Simulation summary

At the PBE level, Sb [P4/mmm] shows a N(E) within ~0.4 eV of E_F of 0.510 states/eV per atom.
At the PBEsol level, rock-salt ZrN [Fm-3m] shows a N(E) within ~0.4 eV of E_F of 0.317 states/eV per atom, a G_VRH of 162.9 GPa, an E_Hill of 406.9 GPa, a Poisson's ratio (Hill) of 0.249, a longitudinal wave speed c_L in a polycrystal of 8.116 km s⁻¹ and a polycrystalline transverse sound velocity of 4.693 km s⁻¹. When it is measured, the shear modulus is 157 GPa (cubic rocksalt), the Young's modulus is 510 GPa (fcc) and the Poisson's ratio is 0.25.
At the r2SCAN+rVV10 level, tetragonal CsLaBi₂O₇ [P4/mmm] (remark: doubtful) shows a N(E) within ~0.4 eV of E_F of 0.093 states/eV per atom.
According to rev-vdW-DF2, V2WMoSe8 [P-6m2] has a N(E) within ~0.4 eV of E_F of 0.313 states/eV per atom, a spin polarisation in the vicinity of the Fermi level of -17.42 % and a maximum site-projected spin moment of 0.828 μ_B.
At the PBEsol level, η-Fe₅Si₃ shows a N(E) within ~0.4 eV of E_F of 0.876 states/eV per atom, a spin polarisation in the vicinity of the Fermi level of -34.73 % and a maximum site-projected spin moment of 1.684 μ_B. In experiments on it, the ordered moment is 1.05 μB (Mn5Si3 type, for Fe, one of two inequivalent Fe sites).
According to PBEsol, tetragonal Fe₂CoPd [P4/mmm] (on the lattice of Fe2CoNi) has a N(E) within ~0.4 eV of E_F of 1.202 states/eV per atom, a spin polarisation in the vicinity of the Fermi level of 7.01 % and a maximum site-projected spin moment of 2.689 μ_B.
According to SCAN, orthorhombic Ti₃VSi₈ [Amm2] has a N(E) within ~0.4 eV of E_F of 0.336 states/eV per atom.
According to rev-vdW-DF2, trigonal PbSi₃C₃Sn [P3m1] (+3% uniaxial strain along [11-20], other dimensions held) (remark: doubtful: the cells may differ in a second way, such as a distortion that only some of them made, so their differences needn't come from the stated change) has a N(E) within ~0.4 eV of E_F of 0.213 states/eV per atom and an E(ε) − E(0) of 9.100 meV atom⁻¹.